Computed values

- tetragonal Hf$_{4}$CuGa in I422, tetragonal: DFT-HSE06 formation enthalpy -0.22 eV atom⁻¹